platinum (111)/tantalum pentoxide (111) by r²SCAN+rVV10 (remark: this method failed a lab check: a work of adhesion's change between two substrates) => work of separation 1.02 J/m^2, adhesion work (no more than twice the surface energy of the metal) 1.02 J/m^2, Young's contact angle 121 °